First-principles data

| Crystal | Space group | System | Method | Remark | Result | experimental value |
|---|---|---|---|---|---|---|
| LiZnPTe4 | I-4 | - | DFT-PBEsol | - | computed band gap 0.37 eV | - |
| ε-lutetium sesquisulfide | - | - | DFT-PBEsol | - | total (electronic + ionic) dielectric constant 16.4 | - |
| Sr₂TiNbO₆ | P4/mmm | - | DFT-PBEsol | - | near-Fermi-level density of states (DOS, window half-width ≈ 0.4 eV) 0.201 states/eV per atom | - |
| Sc₂CS (112̄0) | P3m1 | 5.6 Å film | DFT-PBE | doubtful: it includes the strain energy of another functional's geometry | surface formation energy 0.83 J/m^2 | - |
| Hg (quicksilver) | P6₃/mmc | (112̄0) surface plane, 21.1 Å film | DFT-PBE | - | E_vac − E_F 4.60 eV | Hg (solid, R-3m): work function = 4.49 eV (83 to 234 K, photoelectric threshold) |
| WVS₄ | P6̄m2 | neutral interstitial Li, 24-atom cell | rev-vdW-DF2 | - | total magnetization of the cell 0.001 μB; maximum site-projected spin moment 0.000 μB | - |
| ordered Sn₀.₅Ge₀.₅O₂ (1 0 0) | I4̄m2 | 5.8 Å film | HSE06@PBE | - | electron affinity χ 4.76 eV | - |
| Cu3Sn | P63/mmc | (0001) surface, 6.4 Å film | DFT (LDA) | doubtful: it includes the strain energy of another functional's geometry | surface formation energy 1.34 J/m^2 | - |
| ordered MgSn₀.₂₅Si₀.₇₅N₂ | C2 | neutral Mg vacancy (site 3 of 3), 32-atom cell, from the pure elements | PET-OMat-S (machine-learned potential) | - | E_form 5.92 eV | - |
| ordered Zr₀.₅Ti₀.₅Si | Pmn2₁ | - | DFT-PBEsol | - | cell length a 3.698 Å; b-axis lattice constant 6.696 Å; lattice parameter c 5.137 Å; crystallographic density D_x 5.097 g/cc; avg. NN distance r_NN 2.523 Å; minimum interatomic distance 2.424 Å | - |
| Ga₃AsPN | P2₁ | - | PET-OMat-S (machine-learned potential) | - | K_0 88 GPa | - |
| ordered Mg₀.₂₅Cd₀.₂₅Zn₀.₅S (112̄0) | P3m1 | 5.9 Å film | DFT-PBEsol | - | computed E_g^dir 2.615 eV | - |
| L12 TiPd₃ (1 1 1) | Pm3̄m | 4.5 Å film | DFT-PBEsol | - | surface formation energy 1.86 J/m^2 | - |
| AgAuO | Cmme | neutral Au antisite on the Ag site, 24-atom cell | PBE+D3(BJ) | - | computed widest gap in the density of states around E_F 0.475 eV; computed energy gap between occupied and unoccupied states 0.475 eV | - |
| HfPtSi₂ (0 1 0) | Pmn2₁ | 11.5 Å film | revPBE | - | near-Fermi-level density of states (DOS, window half-width ≈ 0.2 eV) 0.562 states/eV per atom | - |
| Ba3SrF8 | Pm-3m | - | DFT-PBE | doubtful: it includes the strain energy of another functional's geometry | alloy formation enthalpy from the Fm3̄m parent compounds BaF₂ and SrF₂ 11.39 meV/atom | - |
| Zr₆CoInSb | P6̄2m | - | MACE-MPA-0 (machine-learned potential) | - | elastic modulus C44 62.85 GPa; ω_max(Γ) of the simulation cell 211.7 cm^-1 | - |
| ordered Zr₀.₅Ti₀.₅N | C2/m | Zr-site Hf (site 2 of 2), 16.7% Hf | DFT-PBEsol | - | near-Fermi-level density of states (DOS, window half-width ≈ 0.4 eV) 0.393 states/eV per atom | - |
| NaAlSSe | R3m | (11-20) surface, 5.4 Å film | DFT (LDA) | - | avg. NN distance r_NN 2.418 Å; height difference between the highest and lowest nuclei in the film 4.204 Å; minimum interatomic distance 2.209 Å | - |
| YSc₂In₂N₅ (0 1 0) | Immm | 7.0 Å film | DFT-PBE | doubtful: it includes the strain energy of another functional's geometry | surface formation energy 0.82 J/m^2 | - |
| PtNi₃Si₄ | Amm2 | - | DFT-PBEsol | - | near-Fermi-level density of states (DOS, window half-width ≈ 0.4 eV) 0.276 states/eV per atom | - |
| SiGe5C6 | P31m | (10-10) surface, 9.5 Å film | DFT-PBEsol | - | VBM depth below vacuum 4.59 eV | - |
| InB₂Sb₃ | Imm2 | - | DFT-PBE | - | near-Fermi-level density of states (DOS, window half-width ≈ 0.2 eV) 0.107 states/eV per atom | - |
| ZnSnSb2 | I-42d | - | DFT-r2SCAN | - | computed E_g^dir 0.162 eV | band gap = 0.4 eV (chalcopyrite, 298 K) |